Computed values

According to r2SCAN, a Σ5(310) grain boundary in Mo with S for its roomy atom has a segregation energy per defect of -2.44 eV, a boundary energy of -0.653 J/m², an excess volume of 1.07 Å and a specific resistance of 1.244 fΩ m².